Computed values

substitutional H on an O site (H_O) in low-density amorphous InGaZnO$_4$ (4.75 g/cm³), per-site values, averaged by DD-PBE0 (remark: a learned potential made the glass; not checked against measurements; some of its traps are shallow in r2SCAN, and may ionise in a larger cell) -> transition level below conduction band (+1/-1) 0.22 eV, transition level below conduction band (+1/-1, after any downhill hop at each charge) 0.10 eV
amorphous SiO$_2$ surface bearing 4.1 OH groups per nm², (cyclopentadienyl)tris(dimethylamido)hafnium adsorbed on a full inhibitor layer of benzotriazole (bound by benzotriazole + OH* → C6H4N3* + H2O; 2.1 per nm²), supercell area of 1.45 nm² by rev-vdW-DF2//r²SCAN+rVV10 (remark: not checked against measurements; one patch of a glass that a learned potential made; the slab has a lower form) -> molecular adsorption energy (negative if bound) -0.91 eV